triclinic Cl4NaTb (space group P-1); vdW-DF-cx; heat of formation: -2.3 eV atom⁻¹
tetragonal Pa2RhSb4 (space group P-4m2); r2SCAN+rVV10; average volume per atom: 25 Å3/atom